- gaseous SiHClBr2, name: dibromochlorosilane: binary-encounter-Bethe (BEB) theory on G0W0 levels//ωB97X-D3(BJ) (remark: not checked against measurements) electron energy at the peak of the ionization cross section 64 eV
- Mo(CH2CHCHCH2)3* dissociation to Mo(CH2CHCHCH2)2(CH2CHCCH2)* + H* on CO/Mo(110) with 9.1 CO species/nm², periodic surface cell of 1.75 square nanometres: rev-vdW-DF2 (remark: this method missed its lab check on clean surfaces' barriers; the program warned about an electronic state; includes a transfer of charge that depends on the cell, and is probably overstated) activation barrier from the adsorbed reactant 1.14 eV
- (CH3)2NNH2 on F-precovered Rh(111) (9.9 F/nm²), periodic surface cell of 1.01 square nanometres: rev-vdW-DF2 shortest bond from adsorbate N to surface Rh 2.30 Å, C-N bond length within the adsorbate 1.45 Å, N-N bond length within the adsorbate 1.33 Å
- gaseous GeMeBr, name: bromo(methyl)germanium: binary-encounter-Bethe (BEB) theory on G0W0 levels//ωB97X-D3(BJ) (remark: not checked against measurements) total electron-impact ionization cross section at 10 eV 0.205 Å², total electron-impact ionization cross section at 12 eV 1.08 Å², total electron-impact ionization cross section at 15 eV 2.92 Å², total electron-impact ionization cross section at 20 eV 5.87 Å², total electron-impact ionization cross section at 30 eV 9.42 Å², total electron-impact ionization cross section at 50 eV 11.6 Å²
- gaseous AsMe2(NEt2), name: (diethylamino)dimethylarsine: ωB97M-V//ωB97X-D3(BJ) (remark: not checked against measurements) vertical ionization energy 7.83 eV, adiabatic ionization energy 7.16 eV
- zinc-blende boron nitride, B-on-N antisite, total spin moment of 0 μB in the +4 charge state and 1 μB in the +3 charge state: DFT-r2SCAN (remark: one charge is never the lowest (negative U); an unsure charge correction) mass-weighted displacement ΔQ between the charge states (+4/+3) 1.87 amu^½ Å, largest displacement of an atom between the charge states (+4/+3) 0.39 Å
- amorphous 10:1:1 indium-gallium-zinc oxide, O atom (bonded to 2 In and 1 Ga; 2.55 Å from the defect) at an O vacancy holding one H (charge +1; as H on metal; the missing O was bonded to 1 In, 1 Ga and 1 Zn; nearest metals Ga at 1.8 Å, Zn at 2.0 Å, In at 2.2 Å, In at 3.3 Å and In at 3.7 Å): HSE06 on r2SCAN geometries (remark: such values missed their lab check; a learned potential made the glass; the structure isn't a minimum in HSE06) quadrupole coupling C_Q of ¹⁷O 5.01 MHz
- the gas-phase dissociation Co(CO)(NO)(thf) → Co(NO)(thf) + CO, thf: tetrahydrofuran: r2SCAN-D4//ωB97X-D3(BJ) (remark: not checked against measurements) bond dissociation energy at 0 K 2.06 eV
- RuSi in Pm-3m, in shear on (112) along [-1-11], other stresses relaxed: RPBE (remark: the same calculation in r2SCAN missed its lab check; in r2SCAN an instability sets in before the peak) ideal shear strength (first peak of the true stress) 16.6 GPa
- a-Ga-Zn-O (cation ratio Ga:Zn = 1:5), Zn atom (bonded to 4 O; 3.32 Å from the defect) at interstitial H (charge -1; as H on metal; nearest metals Zn at 1.7 Å, Zn at 1.7 Å, Ga at 2.9 Å, Zn at 3.2 Å and Zn at 3.2 Å): DFT-r2SCAN (remark: such values missed their lab check; a learned potential made the glass; usually not the lowest form at this charge) quadrupole coupling C_Q of ⁶⁷Zn 18.9 MHz, field-gradient asymmetry η 0.82
- ceria (CeO2) in Fm-3m, interstitial Pd: r2SCAN with HSE06 band edges (remark: a lower state may be missing; less sure for a partly filled d or f shell; r2SCAN misplaces the host's 4f levels; a charge may not be stable; the host's gap may be too narrow) transition level above valence band (+3/+2) 1.26 eV, transition level below conduction band (+3/+2) 2.37 eV, transition level above valence band (+1/0) 2.52 eV, transition level below conduction band (+1/0) 1.11 eV, transition level above valence band (0/-1) 2.76 eV, transition level below conduction band (0/-1) 0.87 eV
- ZrCl4 adsorbed on bare Re(0001), coverage 0.95 per nm², intact: r2SCAN+rVV10 net Bader charge on the adsorbate -0.67 e, work function change on adsorption -0.50 eV
- Zn at the coincidence interface of Rh(111) with Ta-terminated WC-type TaN(0001), most stable site, one solute atom per 1.00 nm², matched at 16:13 surface cells, rotated by 13.9°, TaN strained by 1.5% and 1.5%: DFT-r2SCAN (remark: an idealized interface, with no sites tried inside the TaN) shortest Zn-Rh distance from the solute 2.64 Å, Bader charge of the Zn solute 0.49 e, Voronoi volume of the Zn solute 14.1 Å³
- a-In-Zn-O (cation ratio In:Zn = 1:1), Zn atom (bonded to 4 O; 3.90 Å from the defect) at an O vacancy holding two H (charge 0; as two H on metals; the missing O was bonded to 3 In; nearest metals In at 1.9 Å, In at 2.3 Å, In at 2.4 Å, Zn at 3.2 Å and Zn at 3.3 Å): DFT-r2SCAN (remark: not checked against measurements; a learned potential made the glass; includes a lasting rearrangement of the glass; with the core hole its sign may differ) initial-state Zn 1s binding-energy shift (relative to its element's mean in the defect-free film) 0.09 eV, initial-state Zn 1s binding-energy shift (relative to the same atom without the defect) -0.35 eV
- initially clean Cu(111) with 9.1 N atoms added per nm², recoil ejection of N from the surface, topmost N, bonded to 3 Cu atoms of the slab, initial velocity along the outward normal, 0.66 nm² supercell, T = 0 K: r2SCAN+rVV10 on r2SCAN geometries (remark: the same calculation in r2SCAN missed its lab check on differences between elements' cohesive energies) frozen-atom removal energy (to take neutral N far away with every atom frozen) 5.52 eV
- Si(100)-(2×1), with one F on each dimer atom, etch step (*Si)2(*SiF)SiF + F(g) → (*Si)2SiF2 + *SiF• (F• breaking the Si-Si dimer bond; biaxially strained by -2%), 1.14 nm² cell: HSE06-D3(BJ)//r2SCAN+rVV10 (remark: its k-points omit Γ, so the gap may be too wide) computed gap of the thin slab with its surface states (before the step) 1.87 eV, highest occupied level of the slab (before the step, relative to vacuum) -6.96 eV, lowest unoccupied level of the slab (before the step, relative to vacuum) -5.09 eV, computed gap of the thin slab with its surface states (with the products adsorbed) 1.53 eV